Simulation summary

[r²SCAN+rVV10] Y6Bi5Te [C2/m]: atomic volume = 30.8 Å^3/atom
[r²SCAN+rVV10] InS2Sb [Pm, No. 6]: E_f = -0.53 eV/atom
[r²SCAN+rVV10] NdTe4Tl [P4/nbm, No. 125], (100) face (remark: 4f levels left out): VBM depth below vacuum (semi-local functional) = 4.42 eV, electron affinity (semilocal DFT) = 4.14 eV
[DFT-r2SCAN] RbSrBO3 [P63/mmc]: bulk modulus = 76 GPa
[DFT-r2SCAN] olivine-type Mn2SiS4 [Pnma]: maximum on-site magnetic moment = 4.34 μ_B, saturation magnetisation μ_0M_s = 0.00 T, ferromagnetic stabilization energy relative to the lowest competing magnetic order = -65 meV per magnetic atom
[DFT-r2SCAN] Cd3O2S [Cc, No. 9]: r2SCAN electronic dielectric constant = 6.53
[r²SCAN+rVV10] ClCuO2Pb [Cmcm, No. 63]: total magnetic moment per atom = 0.00 μ_B/atom
[DFT-r2SCAN] CrLa36Mo5O72 [P-1, No. 2]: computed energy gap = 1.32 eV
[DFT-r2SCAN] Al31O48Ru [R3, No. 146] (remark: the magnetic order is undecided): total magnetic moment per atom = 0.01 μ_B/atom
[DFT-r2SCAN] BiTeTh [P4/nmm, No. 129]: bulk modulus = 69 GPa
[DFT-r2SCAN] PdSiSr [P63/mmc, No. 194], (10-12) face: vacuum work function = 3.43 eV
[DFT-r2SCAN] Hf2Nb2C3 [C2/m], (001) surface: surface formation energy = 2.40 J/m2
[r²SCAN's bands with HSE06's correction to the gap (with spin-orbit coupling)] MgO5Sn2 [Cmcm, No. 63], temperature: 300, carriers: electrons, doping: 19: computed band gap with SOC = 3.61 eV
[DFT-HSE06] Ag2GePbS4 [Ama2, No. 40]: computed minimum direct band gap = 2.34 eV; vs experiment: band gap 1.68 eV (orthorhombic)
[HSE06+D3] BiGa2P [I-42d, No. 122]: computed minimum direct band gap = 0.80 eV, computed band gap with SOC = 0.50 eV, density ρ = 6.48 g cm⁻³, E_compound − E_competing phases = 63 meV/atom
[DFT-r2SCAN] GaN2Ti4 [Cmcm, No. 63]: atomic volume = 12.3 Å^3/atom
[r²SCAN+rVV10] LuGaO3 [P63cm]: atomic volume = 11.8 Å^3/atom
[DFT-r2SCAN] AcN [P63mc] (remark: no self-trapped carrier was found): self-trapping energy of the hole polaron = 0.00 eV
[the study of adsorption in HSE06+D4 (starting from r²SCAN's structures)] wolframite-type scandium niobate [P2/c, No. 13], (010) face: HSE06-D4 adsorption energy of OH = 2.00 eV
[DFT-r2SCAN] Al4GaSb5 [R3m, No. 160]: atomic volume = 29.3 Å^3/atom
[DFT-r2SCAN] C5Nb2Ti3 [C2/m, No. 12]: density ρ = 6.10 g cm⁻³, E_compound − E_competing phases = 4 meV/atom, cohesive energy (E_coh) = 7.37 eV/atom, DOS at the Fermi level = 0.27 per eV per atom
[DFT-r2SCAN] Ba2AlGe2 [Ibam], (010) surface: r2SCAN energy change on adsorption of NH3 without dissociation = -0.58 eV
[DFT-r2SCAN] Co5Fe [P-3m1, No. 164]: weighted surface energy γ̄ (Wulff shape) = 2.59 J/m2, Wulff shape flatness = 1, elongation of the Wulff polyhedron = 1, sphericity of the Wulff shape = 0.96, 5 nm particle formation energy = 0.160 eV/atom
[r²SCAN0] Mg7O32PdSc16 [P-43m, No. 215]: E_f = -3.52 eV/atom
[DFT-PBEsol] B2 ScIr [Pm-3m]: density ρ = 12.14 g cm⁻³, E_compound − E_competing phases = -113 meV/atom, DOS at the Fermi level = 0.22 per eV per atom
[DFT-r2SCAN] Al4Ta11 [P2/m, No. 10], (110) face: surface formation energy = 2.54 J/m2
[r²SCAN+U with the RPA's correction] Ca2CrO6Ta [P21/c, No. 14], neutral vacancy on the oxygen sublattice: O vacancy formation energy with RPA correction = 6.34 eV
[r²SCAN+U] rubidium tetrafluoroferrate(III) [P4/mmm, No. 123]: modulus of elasticity in shear = 17 GPa, tensile modulus = 45 GPa
[DFT-r2SCAN] As4Mn5 [Cmc21, No. 36]: E_f = -0.42 eV/atom
[DFT-r2SCAN] Pd13Si2 [P-1]: atomic volume = 14.7 Å^3/atom
[r²SCAN+rVV10] Na3S8Sn4 [C2/m, No. 12]: total magnetic moment per atom = 0.00 μ_B/atom
[DFT-r2SCAN] Al4C2SeS [I-4]: atomic volume = 15.8 Å^3/atom